Calculated properties

With r²SCAN+rVV10, we obtain for β-TeI a mean phonon frequency (Te) of 98 cm-1 and a mean phonon frequency (I) of 69 cm-1.

With r²SCAN, we obtain for As2 Mg1 (space group I4_122) a mean phonon frequency (Mg) of 218 cm-1 and a mean phonon frequency (As) of 161 cm-1.

Calculations on Ga2Te3 (space group Cc) with r²SCAN+rVV10 yield a mean phonon frequency (Ga) of 160 cm-1 and a mean phonon frequency (Te) of 104 cm-1.

With r²SCAN+rVV10, we obtain for C2H2N8O3Pb (space group C2/c) a mean phonon frequency (Pb) of 64 cm-1, a mean phonon frequency (C) of 944 cm-1, a mean phonon frequency (O) of 424 cm-1, a mean phonon frequency (N) of 746 cm-1 and a mean phonon frequency (H) of 1653 cm-1.

Calculations on Ca5Ta4O15 (space group P-3c1) with r²SCAN yield a mean phonon frequency (Ca) of 210 cm-1, a mean phonon frequency (Ta) of 184 cm-1 and a mean phonon frequency (O) of 434 cm-1.

Calculations on La2O2(O2) (space group C2/m) with r²SCAN yield a mean phonon frequency (La) of 144 cm-1 and a mean phonon frequency (O) of 360 cm-1.

With r²SCAN, we obtain for Be1 Mg1 P4 Si2 (space group I-4) a mean phonon frequency (Mg) of 279 cm-1, a mean phonon frequency (Be) of 439 cm-1, a mean phonon frequency (Si) of 354 cm-1 and a mean phonon frequency (P) of 305 cm-1.

Calculations on BaAg (space group Pnma) with r²SCAN yield a mean phonon frequency (Ba) of 65 cm-1 and a mean phonon frequency (Ag) of 68 cm-1.

With r²SCAN, we obtain for La6NbO12 (space group R-3) a mean phonon frequency of 259 cm-1, a Debye temperature of the mean phonon frequency of 496 K, a widest phonon gap of 150 cm-1, a zero point energy of 48.1 meV/atom and an isochoric specific heat at 298 K of 0.364 J/(g K).

With r²SCAN, we obtain for Cu1 La1 S3 Sr1 (space group Pnma) a mean phonon frequency (Sr) of 113 cm-1, a mean phonon frequency (La) of 109 cm-1, a mean phonon frequency (Cu) of 117 cm-1 and a mean phonon frequency (S) of 225 cm-1.

Calculations on Ca1 In2 Ni1 (space group Cmcm) with r²SCAN yield a mean phonon frequency (Ca) of 157 cm-1, a mean phonon frequency (Ni) of 148 cm-1 and a mean phonon frequency (In) of 108 cm-1.

Calculations on Na8TiAs4 (space group Fd-3m) with r²SCAN yield a mean phonon frequency (Na) of 149 cm-1, a mean phonon frequency (Ti) of 255 cm-1 and a mean phonon frequency (As) of 129 cm-1.